Q: What does r2SCAN give for a substitutional Bi impurity at the Se site in Ag₂HgGeS₂Se₂ (Fmm2, #42) (1 in 8)?
A: The substitution energy is 1.38 eV.

Task: estimate the r2SCAN+rVV10 result for KCr₃O₈ (P1̄, #2).
Answer: largest spin moment on one atom 2.371 μB

Task: estimate the SevenNet-l3i5 (machine-learned potential) result for Pt₂NiCu₃ (100) (C2/m, #12) (3.9 Å film).
Answer: surface energy 1.98 J/m²

Q: What does PBEsol give for Tc substituting for Re in K4Re2OCl10 (Fmmm) (1 in 4) (remark: not the ground state; doubtful: the cells may be in different spin or electronic states, so their differences needn't come from the stated change)?
A: The net spin moment of the cell is 2 μB and the largest spin moment on one atom is 1.098 μB.

Task: estimate the PBEsol result for Hf₂PdP₂ (112̄0) (P6₃/mmc, #194) (7.8 Å film).
Answer: work function 4.35 eV

Task: estimate the vdW-DF2 result for Zr₂Mo₃Ge₄ (P2₁/c, #14).
Answer: density of states within about 0.4 eV of the Fermi level 0.678 states/eV per atom

Task: estimate the r2SCAN+rVV10 result for neutral Re on the S site (site 4 of 4) in W₂VReS₈ (Imm2, #44) (24-atom cell).
Answer: mean outward shift of the defect site's first shell of neighbours -0.018 Å and largest shift of a host atom 0.093 Å

Task: estimate the rVV10 result for Hg₃InGa₂Te₃I₃ (P31m, #157).
Answer: bulk modulus 24 GPa